DFT results

low-cristobalite SiO$_2$(101) (single-silanol coverage: 4.9 nm⁻²), band of the O-C stretch of CH2 bonded to C and O (the highest in wavenumber of 3 such; one mode per cell) at the reacting site after the step O-H* + Hf(OEt)4 → O-Hf(OEt)3* + EtOH, slab model with a cell area of 1.6 nm²
functional: DFT (PBEsol)
remark: the product may have lower forms
average length of the bonds undergoing the stretching vibration: 1.404 angstrom